Simulation summary

compound; case; method; remark; infrared band strength per cell for out-of-plane polarisation [km/mol]
(2×1)-reconstructed Si(100) surface with each dimer capped by one OH and one H and all OH on the same side of the row; band of the bend of SiH bonded to three Si (2 modes per cell) at the reacting site after the step O-H* + HfCl4 → O-HfCl3* + HCl, lateral cell size 1.2 nm²; r2SCAN+rVV10; "not checked against measurements; this method's intensities are noisy on Si and Ge, and weak ones by twofold or more; the product may have lower forms"; 0.4